[r2SCAN meta-GGA] HfGe3Zr4N2 in Fmmm: density ρ = 7.449 g cm⁻³, nearest-neighbor distance averaged over all atoms = 2.353 angstrom, lattice constant a = 8.447 angstrom, lattice parameter b = 8.558 angstrom, c = 9.737 angstrom, Ge-site bond length averaged over the 2 nearest neighbours = 2.339 angstrom
[PET-OMat-S (machine-learned potential)] monoclinic Bi2CdTe2Se2 in C2, on the lattice of CdIn2Te2Se2 (remark: without LO-TO splitting): highest optical phonon frequency at Γ = 158 cm⁻¹
[r2SCAN meta-GGA] monoclinic Hf3Sr2O8 in C2/m: mean electronic dielectric constant ε_∞ = 3.534, direction-averaged n(0) = 1.880
[r2SCAN meta-GGA] Mg2Y in Fd-3m: minimum optical phonon frequency ω_min at the Γ point (imaginary modes negative) = 101.7 cm⁻¹